DFT-PBEsol predicts that the (010) surface of ZrAgAl in Cmcm (8.0 Å film) has a density of states within about 0.2 eV of the Fermi energy of 0.576 states/eV per atom. DFT-HSE06 predicts that the (11-20) surface of AgInSe2 in R-3m (5.9 Å film) has a density of states within about 0.2 eV of the Fermi energy of 0.136 states/eV per atom.